First-principles data

According to r2SCAN meta-GGA, Hf2Tl2N (hafnium thallium nitride) (P-3m1) has a theoretical density of 13.57 g cm⁻³, an E_hull (compound itself excluded from the hull) of 203 meV/atom, a cohesive energy of 4.95 eV/atom and a D(EF) of 0.65 per eV per atom.
According to HSEsol, Al7Ga8Cu16BiTe32 (P-4) has a computed electronic band gap of 1.38 eV.
According to r2SCAN meta-GGA, a (012)-oriented Ta2MnCu3Rb6Se4S8 surface (Fddd) has a surface energy σ of 0.20 J m⁻².
At the r2SCAN+rVV10 level, Ba3BiO5 (C2/m) shows a bulk modulus B0 of 82 GPa.
According to r2SCAN meta-GGA, Ca10VO24P5F2 (Pm) has a volume of 12.6 Å^3/atom.
At the r2SCAN meta-GGA level, Zr7Ga4C5 (zirconium gallium carbide) (P-3m1) shows a magnetization M of 0.00 μB/atom.
According to r2SCAN meta-GGA, the (131) face of LuNiSi2 (lutetium nickel silicide) (Cmcm) (without spin polarization) has a work function φ of 4.20 eV.
According to r2SCAN meta-GGA, Nb16Co15Ge16 (niobium cobalt germanide) (Pmm2) has a lowest antisite pair formation energy of 3.23 eV.
According to r2SCAN meta-GGA, ThIrGe (thorium iridium germanide) (P63/mmc) has a computed electronic band gap of 0.00 eV.
According to r2SCAN+rVV10, Ni2CrTh4N7 (nickel chromium thorium nitride) (Immm) has a shear modulus G of 112 GPa and an elastic modulus of 286 GPa.
According to r2SCAN meta-GGA, the (021) face of W2NiRhB2 (tungsten nickel rhodium boride) (Pmn21) (without spin polarization) has a surface energy σ of 3.12 J m⁻².
According to r2SCAN meta-GGA, the (113) face of TiCoGa4Ge (titanium cobalt gallium germanide) (P4/mmm) (without spin polarization) (remark: perhaps lowered by a distortion) has a surface energy σ of 0.83 J m⁻².
According to r2SCAN+U+rVV10, monoclinic CuO (C2/c) has a bulk modulus B0 of 118 GPa.
At the GW (G0W0 from r2SCAN) level, Sr3SnH2 (strontium tin hydride) (Cmcm) (start: r²SCAN) shows a computed electronic band gap of 0.86 eV.
According to r2SCAN meta-GGA, the (100) face of TlAuSe (thallium gold selenide) (Cmcm) has a surface energy σ of 0.14 J m⁻².
At the RPBE level, the (001) face of Ta4Nb4InSe3 (tantalum niobium indium selenide) (P4mm) (slab: large) shows a RPBE adsorption energy of H of 0.20 eV, a RPBE adsorption energy of N of -1.32 eV and a difference in energy of adsorption (H minus N) at the GGA-RPBE level of 1.52 eV.
At the r2SCAN meta-GGA level, Hf4B2AsTe (Pmma) shows a magnetization M of 0.00 μB/atom.
According to r2SCAN+U, CeNi2O4 (cerium nickel oxide) (P4/nmm) has a magnetization M of 0.00 μB/atom.
At the r2SCAN meta-GGA level, SrIrO3 (strontium iridium oxide) (P6322) shows a theoretical density of 7.60 g cm⁻³, an E_hull (compound itself excluded from the hull) of 50 meV/atom, a cohesive energy of 5.29 eV/atom and a D(EF) of 0.24 per eV per atom.
According to r2SCAN meta-GGA, BaSc15C10 (barium scandium carbide) (Im-3m) has a theoretical density of 3.58 g cm⁻³, an E_hull (compound itself excluded from the hull) of 70 meV/atom, a cohesive energy of 5.86 eV/atom and a D(EF) of 0.23 per eV per atom.
At the DD-r2SCANH level, Be2CO4 (R-3) shows a DD-r²SCANH direct–fundamental gap difference Eg,dir − Eg of 0.06 eV.
At the r2SCAN+U level, Ba3CoTa2O9 (barium cobalt tantalum oxide) (P-3m1) shows a computed minimum direct band gap of 3.04 eV.
According to r2SCAN meta-GGA, a (100)-oriented Th2Zn6Lu2O6S7 surface (Amm2) has a surface energy σ of 0.83 J m⁻².
At the r2SCAN+rVV10 level, the (010) face of Sr9Bi2Te6 (strontium bismuth telluride) (P21/c) (remark: may be polar) shows a surface energy σ of 0.70 J m⁻².